Calculated properties

With r2SCAN, we obtain for interstitial H in RhB (space group P-6m2) a single-atom hydrogen binding energy in the host of -1.21 eV, a lattice volume expansion due to a single hydrogen interstitial of 3.3 Å3 and a total magnetic moment of the cell with one extra H atom relative to the pristine cell of 0.00 Bohr magnetons. With r2SCAN+rVV10, we obtain for Cu3PS4 (space group P-43m) a formation energy per atom of -0.34 eV atom⁻¹.